Simulation summary

[r2SCAN] 4H-SiC, O–N defect pair (O_C–N_C), 4H polytype, charge -1, C1 symmetry, atom: the defect's N, with 3 Si as neighbours: ω_E (stiffest axis, all other atoms clamped) = 798 cm-1, single-atom vibrational frequency along the axis of intermediate stiffness with all other atoms frozen = 747 cm-1, ν̃_E (softest axis, all other atoms fixed) = 462 cm-1